Calculations on a Si dangling bond (three C back bonds) near the interface of SiO₂ with the polar faces of 4H-SiC (0.8 Å into the 4H-SiC from interface 1, the Si face, (0001), of 4H-SiC against SiO2, total charge 0, reaction: among the atoms of Si-H + H2S, a step that breaks Si-H and S-H and forms Si-H, Si-S and O-H) with r²SCAN (remark: one path at one site in one model; a more direct path may be much lower; only H's modes are counted; not checked against measurements) yield a ZPE correction to the forward barrier (H) of -0.069 eV, a ZPE(TS) − ZPE(initial state), D isotope of -0.049 eV, a change in reverse barrier height due to zero-point energy, H case of -0.107 eV, a zero-point contribution to the barrier of the back reaction with deuterium of -0.076 eV, a ΔZPE of reaction for H of 0.038 eV and a ZPE correction to the reaction energy (D) of 0.027 eV. With r²SCAN, we obtain for a Ge_2Si≡Ge• centre near the interface of SiO₂ on relaxed Si₀.₂₅Ge₀.₇₅(001) (0.5 Å into the Si0.25Ge0.75 from interface 2, total charge +1, reaction: Ge-H → bare Ge + H in a nearby bond) (remark: one path at one site in one model; more than one step, with one saddle converged; a carrier stays in the bands, so the reacting atoms have another charge; only H's modes are counted; the same calculation in HSE06 missed its lab check) a ZPE correction to the forward barrier (H) of -0.062 eV, a ZPE(TS) − ZPE(initial state), D isotope of -0.044 eV, a change in reverse barrier height due to zero-point energy, H case of -0.049 eV, a zero-point contribution to the barrier of the back reaction with deuterium of -0.034 eV, a ΔZPE of reaction for H of -0.013 eV and a ZPE correction to the reaction energy (D) of -0.009 eV. With rev-vdW-DF2, we obtain for the reaction Ni(iPr-amd)2* → Ni(CH3CH(CH2)NC(CH3)NCH(CH3)CH3)(iPr-amd)* + H* on Al/Ni-terminated NiAl(110) precovered with 12.2 Al per nm² (1.64 nm² cell, iPr-amd: N,N'-diisopropylacetamidinate) (remark: the surface itself rearranges) a ΔZPE‡ (forward) of -0.20 eV. Calculations on an O monovacancy near the interface of Al₂O₃-capped, As-terminated In₀.₅Ga₀.₅As(001) (2.8 Å into the amorphous Al2O3 from interface 1, the upper As-terminated (001) face of In0.5Ga0.5As against Al2O3, total charge 0, reaction: the O vacancy + H2 → 2 H on its cations) with r²SCAN (remark: one path at one site in one model; only H's modes are counted; not checked against measurements) yield a ZPE correction to the forward barrier (H) of -0.004 eV, a ZPE(TS) − ZPE(initial state), D isotope of -0.002 eV, a change in reverse barrier height due to zero-point energy, H case of -0.023 eV, a zero-point contribution to the barrier of the back reaction with deuterium of -0.016 eV, a ΔZPE of reaction for H of 0.019 eV and a ZPE correction to the reaction energy (D) of 0.013 eV. Calculations on the reaction MoO2(acac)2* + O* → MoO2(CH3C(O)CHC(CH2)O)(acac)* + OH* on Mo(111) (acac: acetylacetonate) with rev-vdW-DF2 yield a ΔZPE‡ (forward) of -0.15 eV. Calculations on a normal Al-O bond close to the 4H-SiC(0001)/Al₂O₃ interface (1.3 Å into the amorphous Al2O3 from interface 1, the Si face, (0001), of 4H-SiC against Al2O3, total charge 0, reaction: Al-O + H2O → Al-OH + H-O) with r²SCAN (remark: one path at one site in one model; an end point may not be fully relaxed; r2SCAN's zero-point terms may not suit the hybrids; only H's modes are counted, with one too many at the saddle; not checked against measurements) yield a ZPE correction to the forward barrier (H) of -0.018 eV, a ZPE(TS) − ZPE(initial state), D isotope of -0.013 eV, a change in reverse barrier height due to zero-point energy, H case of -0.017 eV, a zero-point contribution to the barrier of the back reaction with deuterium of -0.012 eV, a ΔZPE of reaction for H of -0.001 eV and a ZPE correction to the reaction energy (D) of -0.001 eV. Calculations on a regular O atom near the interface of amorphous SiO2 on β-Ga2O3(-201) (1.4 Å into the amorphous SiO2 from interface 1, total charge +1, reaction: among the atoms of O-H, a step that breaks Ga-O and O-H and forms O-H) with r²SCAN (remark: one path at one site in one model; a more direct path may be much lower; the products have a lower arrangement; only H's modes are counted; not checked against measurements) yield a ZPE correction to the forward barrier (H) of -0.148 eV, a ZPE(TS) − ZPE(initial state), D isotope of -0.105 eV, a change in reverse barrier height due to zero-point energy, H case of -0.131 eV, a zero-point contribution to the barrier of the back reaction with deuterium of -0.093 eV, a ΔZPE of reaction for H of -0.017 eV and a ZPE correction to the reaction energy (D) of -0.012 eV. With r2SCAN+rVV10, we obtain for an O vacancy near the a-Al₂O₃/monolayer-WSe₂ interface (1.7 Å into the amorphous Al2O3 from interface 1, total charge 0, reaction: the O vacancy + H2 → 2 H on its cations) (remark: one path at one site in one model; may include a change elsewhere in the stack; only H's modes are counted; not checked against measurements) a ZPE correction to the forward barrier (H) of -0.066 eV, a ZPE(TS) − ZPE(initial state), D isotope of -0.047 eV, a change in reverse barrier height due to zero-point energy, H case of -0.106 eV, a zero-point contribution to the barrier of the back reaction with deuterium of -0.075 eV, a ΔZPE of reaction for H of 0.040 eV and a ZPE correction to the reaction energy (D) of 0.029 eV. Calculations on a Si dangling bond (backed by one Ge, one O and one Si) near the interface of HfO2/SiO2 on Si0.75Ge0.25(001) strained to Si (0.6 Å into the Si0.75Ge0.25 from interface 1, the upper (001) face of Si0.75Ge0.25 against SiO2, total charge 0, reaction: Si-H + H2S → Si-SH + H2) with r²SCAN (remark: one path at one site in one model; an end point may not be fully relaxed; the reactants have a lower arrangement; the products have a lower arrangement; only H's modes are counted; not checked against measurements) yield a ZPE correction to the forward barrier (H) of -0.075 eV, a ZPE(TS) − ZPE(initial state), D isotope of -0.053 eV, a change in reverse barrier height due to zero-point energy, H case of 0.015 eV, a zero-point contribution to the barrier of the back reaction with deuterium of 0.010 eV, a ΔZPE of reaction for H of -0.089 eV and a ZPE correction to the reaction energy (D) of -0.063 eV. Calculations on a regular Si-Si bond near the SiO₂/strained-Si₀.₇₅Ge₀.₂₅(001) interface (lattice-matched in plane to Si) (1.5 Å into the Si0.75Ge0.25 from interface 1, total charge 0, reaction: Si-Si + H2O → Si-OH + H-Si) with r²SCAN (remark: one path at one site in one model; a route with other bond changes is lower; HSE06 and r2SCAN have different tops; only H's modes are counted; not checked against measurements) yield a ZPE correction to the forward barrier (H) of -0.164 eV, a ZPE(TS) − ZPE(initial state), D isotope of -0.116 eV, a change in reverse barrier height due to zero-point energy, H case of -0.071 eV, a zero-point contribution to the barrier of the back reaction with deuterium of -0.050 eV, a ΔZPE of reaction for H of -0.093 eV and a ZPE correction to the reaction energy (D) of -0.066 eV. With r²SCAN, we obtain for a regular Si-N bond near the Si₄O₅N₂/Si(001) interface (0.9 Å into the Si from interface 1, total charge 0, reaction: Si-N + H2 → Si-H + H-N) (remark: one path at one site in one model; only H's modes are counted; not checked against measurements) a ZPE correction to the forward barrier (H) of -0.068 eV, a ZPE(TS) − ZPE(initial state), D isotope of -0.048 eV, a change in reverse barrier height due to zero-point energy, H case of -0.118 eV, a zero-point contribution to the barrier of the back reaction with deuterium of -0.083 eV, a ΔZPE of reaction for H of 0.049 eV and a ZPE correction to the reaction energy (D) of 0.035 eV. With r²SCAN, we obtain for an unsaturated bond on a Ge atom bonded to three other Ge atoms, close to the interface of HfO₂ on Ge(001) (0.7 Å into the Ge from interface 2, the lower (001) face of Ge against HfO2, total charge 0, reaction: Ge-H + H′2 → Ge-H′ + HH′) (remark: one path at one site in one model; an end point may not be fully relaxed; more than one step, with one saddle converged; the path dips below its start; only H's modes are counted; not checked against measurements) a ZPE correction to the forward barrier (H) of 0.002 eV, a ZPE(TS) − ZPE(initial state), D isotope of 0.001 eV, a change in reverse barrier height due to zero-point energy, H case of -0.005 eV, a zero-point contribution to the barrier of the back reaction with deuterium of -0.003 eV, a ΔZPE of reaction for H of 0.006 eV and a ZPE correction to the reaction energy (D) of 0.004 eV. With r2SCAN+rVV10, we obtain for an O dangling bond (backed by one Si) near the interface of amorphous SiO2 on monolayer MoS2 (1.1 Å into the amorphous SiO2 from interface 2, total charge 0, reaction: O-H + H′2 → O-H′ + HH′) (remark: one path at one site in one model; only H's modes are counted; the same calculation in HSE06 missed its lab check) a ZPE correction to the forward barrier (H) of -0.016 eV, a ZPE(TS) − ZPE(initial state), D isotope of -0.011 eV, a change in reverse barrier height due to zero-point energy, H case of -0.010 eV, a zero-point contribution to the barrier of the back reaction with deuterium of -0.007 eV, a ΔZPE of reaction for H of -0.006 eV and a ZPE correction to the reaction energy (D) of -0.004 eV. Calculations on a threefold-coordinated N with a dangling bond (bonded to three Ga) near the Al2SiO5/GaN(0001) interface (1.0 Å into the GaN from interface 2, the N face, (000-1), of GaN against Al2SiO5, total charge +1, reaction: N-H + H on an anion → bare N + H2) with r²SCAN (remark: one path at one site in one model; more than one step, with one saddle converged; only H's modes are counted; not checked against measurements) yield a ZPE correction to the forward barrier (H) of -0.240 eV, a ZPE(TS) − ZPE(initial state), D isotope of -0.170 eV, a change in reverse barrier height due to zero-point energy, H case of -0.021 eV, a zero-point contribution to the barrier of the back reaction with deuterium of -0.015 eV, a ΔZPE of reaction for H of -0.219 eV and a ZPE correction to the reaction energy (D) of -0.155 eV. Calculations on vacant O site near the boundary between non-crystalline ZrO₂ and non-crystalline Al₂O₃ (0.9 Å into the amorphous Al2O3 from interface 1, total charge 0, reaction: the O vacancy + H2 → 2 H on its cations) with r²SCAN (remark: one path at one site in one model; only H's modes are counted; not checked against measurements) yield a ZPE correction to the forward barrier (H) of -0.043 eV, a ZPE(TS) − ZPE(initial state), D isotope of -0.030 eV, a change in reverse barrier height due to zero-point energy, H case of -0.019 eV, a zero-point contribution to the barrier of the back reaction with deuterium of -0.014 eV, a ΔZPE of reaction for H of -0.023 eV and a ZPE correction to the reaction energy (D) of -0.017 eV. Calculations on a normal Si-O bond in the near-interface region of SiO₂ on Si-strained Si₀.₅Ge₀.₅(001) (0.6 Å into the Si0.5Ge0.5 from interface 1, total charge 0, reaction: Si-O + H2O → Si-OH + H-O) with r²SCAN (remark: one path at one site in one model; only H's modes are counted; not checked against measurements) yield a ZPE correction to the forward barrier (H) of -0.144 eV, a ZPE(TS) − ZPE(initial state), D isotope of -0.102 eV, a change in reverse barrier height due to zero-point energy, H case of -0.126 eV, a zero-point contribution to the barrier of the back reaction with deuterium of -0.089 eV, a ΔZPE of reaction for H of -0.018 eV and a ZPE correction to the reaction energy (D) of -0.013 eV.